DFT results

monoclinic Ba₆PtGeP (C2), (001)-oriented surface by r2SCAN -> work function 2.5 eV
cubic IrSi₂ (Fm-3m), (111)-oriented surface by r2SCAN -> work function 5.1 eV
ζ-Fe2N-type W₂C, (101)-oriented surface by r2SCAN -> work function 4.4 eV [experiment: W2C (phase not stated): work function = 4.58 eV (Richardson constant 190 A/cm2K2)]
orthorhombic ScIrAl (Cmcm), (130)-oriented surface by r2SCAN -> work function 4.0 eV
orthorhombic LuHf₃C₄ (Cmmm), (131)-oriented surface by r2SCAN -> work function 3.0 eV
hexagonal IrO₃ (P6₃22), (11-20)-oriented surface by r2SCAN -> work function 6.9 eV
ScTi2B6 (P6/mmm), (10-13) surface by r2SCAN -> work function 4.1 eV
tetragonal MoTc₄BeSi₂ (I4/mcm), (110)-oriented surface by r2SCAN -> work function 4.6 eV
orthorhombic ScHf₃N (Pmn2₁), (010)-oriented surface by r2SCAN -> work function 3.4 eV
tetragonal RuSb₂O₆ (P4₂/mnm), (101)-oriented surface by r2SCAN -> work function 4.7 eV
monoclinic Ti₂Mo₂C₃ (C2/m), (001)-oriented surface by r2SCAN -> work function 3.8 eV
monoclinic Ca₅Sm₂Rh (C2/m), (40-1)-oriented surface by r2SCAN -> work function 2.9 eV
tetragonal Pd₅Cd₂In₂ (I4/mmm), (112)-oriented surface by r2SCAN -> work function 4.5 eV
cubic Ru₂FeSi (Fm-3m), (331)-oriented surface by r2SCAN -> work function 4.5 eV
orthorhombic KBaCu₂Sb₂ (Pnnm), (100)-oriented surface by r2SCAN+rVV10 -> work function 3.9 eV
orthorhombic HfIrAs (Pnma), (210)-oriented surface by r2SCAN+rVV10 -> work function 4.3 eV
triclinic Sc₇Ti₄N₁₂ (P-1), (021)-oriented surface by r2SCAN -> work function 3.0 eV
tetragonal TaWSi₄ (P4/mmm), (103)-oriented surface by r2SCAN+rVV10 -> work function 4.4 eV
hexagonal Sr₂AlRhO₆ (P6₃mc), (10-10)-oriented surface by r2SCAN -> work function 4.2 eV
trigonal Re₆OsIr (P-3m1), (01-11)-oriented surface by r2SCAN -> work function 5.1 eV
tetragonal Y₅SiS₄ (I4/m), (110)-oriented surface by r2SCAN -> work function 2.2 eV
Li2SiSb (P4/mmm), (111) surface by r2SCAN -> work function 4.0 eV
orthorhombic AlSi₃C₃N (Pmm2), (010)-oriented surface by r2SCAN -> work function 4.2 eV
orthorhombic HfNbO₄ (Cmmm), (100)-oriented surface by r2SCAN+rVV10 -> work function 3.5 eV